r²SCAN predicts that Sn₇WO₁₆(011) surface (Immm, No. 71) has a surface energy of 1.02 J/m2. r2SCAN+rVV10 predicts that La₃SnC(310) surface (Pm-3m, No. 221) has a surface energy of 1.07 J/m2. r²SCAN gives Li₁₅Pb₄(211) surface (I-43d, No. 220) a surface energy of 0.60 J/m2. r²SCAN predicts that inverse perovskite Pr₃InN(110) surface has a surface energy of 1.14 J/m2. r²SCAN gives the (10-13) surface of MgSiTeO6 (P-31c) (remark: may be polar) a surface energy of 1.34 J/m2. r²SCAN predicts that D019 WCo₃(0001) surface (P6₃/mmc, No. 194) has a surface energy of 2.81 J/m2. r²SCAN predicts that the (001) surface of Ti8Sb (I4/mmm) has a surface energy of 1.72 J/m2. r2SCAN+rVV10 gives CaMgS₂(10-14) surface (R-3m, No. 166) a surface energy of 0.60 J/m2. r2SCAN+rVV10 gives TlBrF(011) surface (Pm, No. 6) a surface energy of 0.29 J/m2. r²SCAN predicts that the (0001) surface of InAsTe3 (R3m) has a surface energy of 0.06 J/m2. r²SCAN gives Co₃Al₂B₂(101) surface (Cmmm, No. 65) a surface energy of 1.80 J/m2. r2SCAN+rVV10 gives Mo₃N₂(010) surface (Immm, No. 71) a surface energy of 2.23 J/m2. r2SCAN+rVV10 predicts that Y₅In₂O₂(001) surface (Imma, No. 74) has a surface energy of 1.14 J/m2. r2SCAN+rVV10 gives rhombohedral perovskite BiAlO₃(10-14) surface a surface energy of 1.51 J/m2. r²SCAN predicts that SrCo₇Pd₂₄(100) surface (Pm-3m, No. 221) has a surface energy of 1.40 J/m2. r²SCAN gives Hf₃Sn₂(111) surface (P4/mbm, No. 127) a surface energy of 1.49 J/m2. r²SCAN gives Sc₃Rh₂In₃(10-10) surface (P-62m, No. 189) a surface energy of 1.25 J/m2. r2SCAN+rVV10 gives Ca₆N₂Te₃(11-20) surface (R-3c, No. 167) a surface energy of 0.72 J/m2. r²SCAN gives ordered ZrSb₀.₅P₀.₅(10-12) surface (P6₃/mmc, No. 194) a surface energy of 1.50 J/m2. r2SCAN+rVV10 gives YAgSn(10-12) surface (P6₃mc, No. 186) a surface energy of 1.31 J/m2. r²SCAN predicts that Rb₁₆Hg₇PdF₃₂(001) surface (P4/mmm, No. 123) has a surface energy of 0.22 J/m2. r2SCAN+U gives Sr₁₅CaCo₈Nb₈O₄₈(001) surface (Cm, No. 8) (ISPIN = 1) a surface energy of 1.78 J/m2. r²SCAN gives the (11-28) surface of LuNiP (P63/mmc) (no spin) a surface energy of 1.66 J/m2. r²SCAN predicts that cubic double perovskite Ba₂CaMoO₆(111) surface has a surface energy of 1.14 J/m2. r2SCAN+rVV10 gives the (100) surface of LiPN2 (I-42d) a surface energy of 2.55 J/m2. r²SCAN predicts that the (11-20) surface of MgPdCd (P63/mmc) has a surface energy of 0.97 J/m2. r²SCAN predicts that CoSi₁₅N₃₂(12-32) surface (R-3, No. 148) (remark: may be polar) has a surface energy of 3.11 J/m2. r²SCAN gives the (21-31) surface of RuIr2Si2 (P-6m2) (remark: perhaps lowered by a distortion) a surface energy of 1.28 J/m2. r²SCAN gives Nb₅Si₃(112) surface (I4/mcm, No. 140) a surface energy of 2.40 J/m2. r²SCAN predicts that Sc₃Pt₇Si₄(112) surface (C2/m, No. 12) has a surface energy of 1.37 J/m2. r2SCAN+rVV10 gives the (043) surface of In15GaSb16 (Cm) a surface energy of 0.50 J/m2. r²SCAN gives CaPdTeO₆(10-13) surface (P-31c, No. 163) (remark: may be polar) a surface energy of 1.32 J/m2.